Calculated properties

CsGdF₄ (Pnma, #62); r²SCAN (remark: with most of the surface rearranged); average surface energy of the equilibrium crystal shape: 0.35 J/m2; Wulff shape flatness: 1.05; particle sphericity from the Wulff construction: 0.92; nanoparticle formation energy (size 5 nm): -3.868 eV per atom
Mn₂Fe₂BSb₂ (I4/m, #87); r²SCAN; average surface energy of the equilibrium crystal shape: 0.71 J/m2; area fraction of the dominant facet family in the Wulff shape: 70 %; Wulff shape flatness: 1; elongation ratio of the Wulff shape: 1.82; particle sphericity from the Wulff construction: 0.84; nanoparticle formation energy (size 5 nm): 0.002 eV per atom
LiGeSi3As4 (Pbam); r2SCAN+rVV10; average surface energy of the equilibrium crystal shape: 0.42 J/m2; area fraction of the dominant facet family in the Wulff shape: 51 %; Wulff shape flatness: 1.17; elongation ratio of the Wulff shape: 2.66; particle sphericity from the Wulff construction: 0.78; nanoparticle formation energy (size 5 nm): -0.100 eV per atom
Tl₂SnTe₅ (I4/mcm, #140); r2SCAN+rVV10; average surface energy of the equilibrium crystal shape: 0.35 J/m2; area fraction of the dominant facet family in the Wulff shape: 29 %; Wulff shape flatness: 1; elongation ratio of the Wulff shape: 1.64; particle sphericity from the Wulff construction: 0.93; nanoparticle formation energy (size 5 nm): -0.143 eV per atom
spinel Li₂MgTi₃O₈; r²SCAN; average surface energy of the equilibrium crystal shape: 1.09 J/m2; Wulff shape flatness: 1; elongation ratio of the Wulff shape: 1; particle sphericity from the Wulff construction: 0.95; nanoparticle formation energy (size 5 nm): -2.997 eV per atom
Cs₂HfSe₃ (Cmcm, #63); r2SCAN+rVV10; average surface energy of the equilibrium crystal shape: 0.33 J/m2; area fraction of the dominant facet family in the Wulff shape: 23 %; Wulff shape flatness: 1.21; elongation ratio of the Wulff shape: 1.02; particle sphericity from the Wulff construction: 0.95; nanoparticle formation energy (size 5 nm): -1.528 eV per atom
Hf₂CuSi₂PSe (P4/nmm, #129); r2SCAN+rVV10; average surface energy of the equilibrium crystal shape: 0.72 J/m2; area fraction of the dominant facet family in the Wulff shape: 72 %; Wulff shape flatness: 5.46; elongation ratio of the Wulff shape: 1; particle sphericity from the Wulff construction: 0.61; nanoparticle formation energy (size 5 nm): -0.759 eV per atom
Mo5P6 (Pm); r²SCAN; average surface energy of the equilibrium crystal shape: 0.69 J/m2; area fraction of the dominant facet family in the Wulff shape: 78 %; Wulff shape flatness: 6.42; elongation ratio of the Wulff shape: 1; particle sphericity from the Wulff construction: 0.54; nanoparticle formation energy (size 5 nm): -0.478 eV per atom